Simulation summary

Q: What does r2SCAN+rVV10 with HSE06 band edges give for Pnma GeS(001) deposited on P-4m2 CdZnTe2(100) [zincblende (110)]?
A: The valence offset (film less substrate) is 0.09 eV and the conduction offset (film less substrate) is 0.25 eV.